Computed values

Pbca HfO2(011) on I41/amd Mo2N(101), which rearranged; r²SCAN+rVV10 (remark: an idealized interface; this method failed its lab check); inverse interface capacitance with relaxed ions: 0.3 m²/F; added equivalent oxide thickness with relaxed ions: 0.1 Å